Computed values

r2SCAN+rVV10 run on In-doped Pbcn HfO2 (6.25 cat.% In) with compensating O vacancies on 1.56% of O sites, polar-phase (001) in-plane lattice, ε_∥ = 0%, this phase in its lowest-energy epitaxial orientation, single quasirandom Hf30In2O63 supercell finished: In effective coordination number = 5.4, mean bond distance of In to its bonded neighbours = 2.143 Å, Hf effective coordination number = 5.8, mean bond distance of Hf to its bonded neighbours = 2.088 Å, O effective coordination number = 2.9, mean bond distance of O to its bonded neighbours = 2.092 Å